First-principles data

Formula  Space group  Functional  Result
NbSiSe  P4/nmm  rVV10  DOS within ~0.4 eV of EF 0.469 states/eV per atom
Ta₂VCo₃  R3̄m  r²SCAN+rVV10  DOS within ~0.4 eV of EF 1.006 states/eV per atom
TiZn₂Ge  C2/m  HSE06  DOS within ~0.4 eV of EF 0.265 states/eV per atom; highest phonon frequency at q = 0 for the cell used in the calculation 288.4 1/cm
Mn2FeSi3  Cmmm  HSE12  DOS within ~0.4 eV of EF 0.252 states/eV per atom; spin polarization near the Fermi level -5.57 %; largest atomic spin magnetic moment 3.062 μB